Task: estimate the r2SCAN meta-GGA result for Al2NiAg [P2/m] (remark: doubtful: it includes the strain energy of another functional's geometry).
Answer: mixing enthalpy with respect to R-3m AlAg and R-3m AlNi 76.77 meV per atom